Calculations on Br5Fr2NbSe (I4mm, #107) with PBEsol+SOC (remark: doubtful: it includes the strain energy of another functional's geometry) yield a ΔEf of -1.37 eV atom⁻¹.